Simulation summary

[DFT-HSE06] In3Hf10Sb3 in P-62m: near-Fermi-level density of states (DOS, window half-width ≈ 0.4 eV) = 0.457 states/eV per atom
[rVV10] VWTa2S8 in P3m1: near-Fermi-level density of states (DOS, window half-width ≈ 0.4 eV) = 0.447 states/eV per atom, electron spin polarization in an energy window around E_F = -11.11 %, highest spin magnetic moment among all atomic sites = 0.860 Bohr magnetons
[DFT-PBEsol] Al2Cu2AgPt3 in Pmmm: near-Fermi-level density of states (DOS, window half-width ≈ 0.4 eV) = 0.249 states/eV per atom
[MVS] Ga6HgCd2Hf3 in C2/m: near-Fermi-level density of states (DOS, window half-width ≈ 0.4 eV) = 0.288 states/eV per atom
[r2SCAN+SOC] Al4Ni2PtRu in P4/mmm: near-Fermi-level density of states (DOS, window half-width ≈ 0.4 eV) = 0.366 states/eV per atom
[OFR2] Ga2PtRh3 in P2/m: near-Fermi-level density of states (DOS, window half-width ≈ 0.4 eV) = 0.707 states/eV per atom
[DFT-PBEsol] SnRh3 in Fmmm (remark: doubtful: it relaxed to a cell whose proportions differ from the given one's by over 8%): near-Fermi-level density of states (DOS, window half-width ≈ 0.4 eV) = 1.081 states/eV per atom, Hill shear modulus = 91.29 GPa, VRH Young's modulus = 242.2 GPa, stiffness matrix element C11 = 324.1 GPa, stiffness matrix element C12 = 180.8 GPa, stiffness matrix element C13 = 188.5 GPa
[DFT-r2SCAN] Pt4SnSe10 in P-3m1, substitutional Bi impurity at the Sn site (Bi_Sn), 1 in 4: near-Fermi-level density of states (DOS, window half-width ≈ 0.4 eV) = 0.157 states/eV per atom
[HSE12s] FeScGe in P4/nmm, neutral antisite Sc on the Ge sublattice (Sc_Ge), 24-atom cell: near-Fermi-level density of states (DOS, window half-width ≈ 0.4 eV) = 0.445 states/eV per atom, electron spin polarization in an energy window around E_F = -17.73 %, net spin magnetization integrated over the cell = 21.27 Bohr magnetons, highest spin magnetic moment among all atomic sites = 3.305 Bohr magnetons
[DFT (LDA)] AgTi2Zr3 in P4/mmm: near-Fermi-level density of states (DOS, window half-width ≈ 0.4 eV) = 1.114 states/eV per atom
[WC] AlZr4N2 in Cmcm: near-Fermi-level density of states (DOS, window half-width ≈ 0.4 eV) = 0.420 states/eV per atom
[MS-PBEl] Al2Zr2Si2C5 in R-3m, substitutional Ge impurity at the C site (Ge_C) (4-fold site), 1 in 15: near-Fermi-level density of states (DOS, window half-width ≈ 0.4 eV) = 0.182 states/eV per atom
[LDA (VWN)] TiRh3 in Pm-3m, Sb substituting for Rh, 1 in 24: near-Fermi-level density of states (DOS, window half-width ≈ 0.4 eV) = 0.802 states/eV per atom
[r2SCAN+SOC] Au2Nb in P6/mmm, substitutional Ga impurity at the Nb site (Ga_Nb), 1 in 9: near-Fermi-level density of states (DOS, window half-width ≈ 0.4 eV) = 0.438 states/eV per atom
[DFT-PBEsol] In2Ag2MgBa in C2/m: near-Fermi-level density of states (DOS, window half-width ≈ 0.4 eV) = 0.517 states/eV per atom
[DFT (LDA)] Sc5Co2Au in Fmmm: near-Fermi-level density of states (DOS, window half-width ≈ 0.4 eV) = 1.122 states/eV per atom
[MGGAC] Ag2SbTe2Se in Cm, neutral antisite Se on the Ag sublattice (Se_Ag), 36-atom cell (remark: doubtful: the average over energy may be far from the value at the Fermi level itself, and can even change the other way): near-Fermi-level density of states (DOS, window half-width ≈ 0.4 eV) = 0.524 states/eV per atom
[OFR2] TaW5Mo6 in Immm, neutral Mo-on-W antisite (site 2 of 3), 24-atom cell: near-Fermi-level density of states (DOS, window half-width ≈ 0.4 eV) = 0.492 states/eV per atom
[r2SCAN+SOC] RuNiAl12 in Amm2: near-Fermi-level density of states (DOS, window half-width ≈ 0.4 eV) = 0.373 states/eV per atom
[DFT-PBEsol] Al3Co2Nb in P4/mmm, substitutional Cd impurity at the Al site (Cd_Al) (8-fold site), 1 in 12: near-Fermi-level density of states (DOS, window half-width ≈ 0.4 eV) = 0.527 states/eV per atom
[DFT-r2SCAN] MnZr3Sc3As2 in P31m, neutral antisite Mn on the Sc sublattice (Mn_Sc), 27-atom cell: near-Fermi-level density of states (DOS, window half-width ≈ 0.4 eV) = 0.836 states/eV per atom, electron spin polarization in an energy window around E_F = 10.08 %, net spin magnetization integrated over the cell = 7.129 Bohr magnetons, highest spin magnetic moment among all atomic sites = 3.870 Bohr magnetons
[N12] ZnTi4N3 in P63/mmc, substitutional C impurity at the N site (C_N) (site 2 of 2), 5.56% C: near-Fermi-level density of states (DOS, window half-width ≈ 0.4 eV) = 0.498 states/eV per atom
[r2SCAN+D3(BJ)] AlCuMg14 in P-6m2: near-Fermi-level density of states (DOS, window half-width ≈ 0.4 eV) = 0.321 states/eV per atom
[DFT-PBEsol] NbW2MoCo8 in P-4m2: near-Fermi-level density of states (DOS, window half-width ≈ 0.4 eV) = 1.555 states/eV per atom, electron spin polarization in an energy window around E_F = -8.92 %, highest spin magnetic moment among all atomic sites = 0.334 Bohr magnetons
[DFT-HSE06] AlZn2Rh4Ti in P4/mmm, substitutional Hf impurity at the Ti site (Hf_Ti), 1 in 4: near-Fermi-level density of states (DOS, window half-width ≈ 0.4 eV) = 0.190 states/eV per atom
[DFT-PBEsol] AgMgSr2 in Fm-3m, substitutional Pb impurity at the Mg site (Pb_Mg), 1 in 8: near-Fermi-level density of states (DOS, window half-width ≈ 0.4 eV) = 0.752 states/eV per atom
[DFT-HSE06] AlV2N in R-3m, neutral N interstitial (N_i), 28-atom cell: near-Fermi-level density of states (DOS, window half-width ≈ 0.4 eV) = 0.508 states/eV per atom
[DFT-r2SCAN] Pt2MgSi2 in C2/m: near-Fermi-level density of states (DOS, window half-width ≈ 0.4 eV) = 0.263 states/eV per atom
[r2SCAN+rVV10] Ga9TiSc2 in P4/mmm, neutral Ga vacancy (V_Ga) (site 2 of 4), 24-atom cell: near-Fermi-level density of states (DOS, window half-width ≈ 0.4 eV) = 0.348 states/eV per atom
[DFT-r2SCAN] IrGe4 in P3121, substitutional Cr impurity at the Ge site (Cr_Ge) (site 1 of 3), 1 in 24: near-Fermi-level density of states (DOS, window half-width ≈ 0.4 eV) = 0.247 states/eV per atom, electron spin polarization in an energy window around E_F = 13.68 %, net spin magnetization integrated over the cell = 3.667 Bohr magnetons, highest spin magnetic moment among all atomic sites = 3.571 Bohr magnetons
[DFT-PBEsol] ZrMo3C2N2 in C2/m: near-Fermi-level density of states (DOS, window half-width ≈ 0.4 eV) = 0.321 states/eV per atom
[DFT-r2SCAN] Pd6Sb2P in P31m, neutral Pd vacancy (V_Pd) (11-fold site), 27-atom cell: near-Fermi-level density of states (DOS, window half-width ≈ 0.4 eV) = 0.481 states/eV per atom